First-principles data

* NaTiVCl₆ (C2/c, monoclinic): r²SCAN+U valence band effective density of states Nv at 300 K 6.1e+20 per cm³, ΔE to next VB (same spin) 0.00 eV, magnitude of the VBM offset between spin channels 2.25 eV
* TlCeCu₂F₈ (I422, tetragonal): r²SCAN+U valence band effective density of states Nv at 300 K 9.1e+20 per cm³, ΔE to next VB (same spin) 1.76 eV, magnitude of the VBM offset between spin channels 1.86 eV
* Cs₂KNpO₄ (P2/m, monoclinic): r²SCAN valence band effective density of states Nv at 300 K 6.1e+20 per cm³, ΔE to next VB (same spin) 0.49 eV, magnitude of the VBM offset between spin channels 1.65 eV
* K₂LaNb₆Cl₁₈ (R3̄, rhombohedral): r²SCAN valence band effective density of states Nv at 300 K 7.7e+20 per cm³, ΔE to next VB (same spin) 0.79 eV, magnitude of the VBM offset between spin channels 0.84 eV
* Ca₃PuO₆ (R3̄, rhombohedral): r²SCAN valence band effective density of states Nv at 300 K 6e+20 per cm³, ΔE to next VB (same spin) 0.00 eV, magnitude of the VBM offset between spin channels 1.26 eV
* Tl₃Zn₂CrF₉ (C2/m, monoclinic): r²SCAN+U valence band effective density of states Nv at 300 K 1.9e+20 per cm³, ΔE to next VB (same spin) 1.08 eV, magnitude of the VBM offset between spin channels 2.61 eV
* Sr2Ni(PO4)2 (P21/c): r²SCAN+U valence band effective density of states Nv at 300 K 3.2e+20 per cm³, ΔE to next VB (same spin) 0.00 eV, magnitude of the VBM offset between spin channels 0.21 eV
* CoReF₆ (R3̄, rhombohedral): r²SCAN+U valence band effective density of states Nv at 300 K 1.9e+21 per cm³, ΔE to next VB (same spin) 0.00 eV, magnitude of the VBM offset between spin channels 2.25 eV